r²SCAN run on Y5TaWO12 in P-1 finished: net magnetization = 0.00 Bohr magnetons per atom
r²SCAN run on Rb2PtTeO5 in P21/m finished: net magnetization = 0.00 Bohr magnetons per atom
r2SCAN+rVV10 run on Mg3Mn2(CN2)5 in C2/m finished: net magnetization = 0.00 Bohr magnetons per atom
r2SCAN+U run on Cu2Mo2O7 in P-1 finished: net magnetization = 0.00 Bohr magnetons per atom
r2SCAN+rVV10 run on Rb3Zr2I7 in C2/c finished: net magnetization = 0.00 Bohr magnetons per atom
r²SCAN run on Sc4Ir3Cd2 in I4/mmm finished: net magnetization = 0.00 Bohr magnetons per atom
r²SCAN run on Ni2Cu3Bi in P4/nmm finished: net magnetization = 0.00 Bohr magnetons per atom
r²SCAN run on MgSc6Hf(AsO4)8 in I-42m finished: net magnetization = 0.00 Bohr magnetons per atom
r2SCAN+rVV10 run on LiBi4S7 in P-3m1 finished: net magnetization = 0.00 Bohr magnetons per atom
HSEsol run on h-BN-type zinc oxide in P63/mmc finished: net magnetization = 0.00 Bohr magnetons per atom; vs expt.: ZnO (P63mc): saturation moment per atom 0.0045 μB (298 K, defect-induced magnetism, 480 nm thick film, maximum versus thickness; bulk is diamagnetic, SQUID magnetometry)
HSE run on Mg4HgS5 in R3m finished: net magnetization = 0.00 Bohr magnetons per atom
r²SCAN run on Ta3CdP2S2 in R-3m finished: net magnetization = 0.00 Bohr magnetons per atom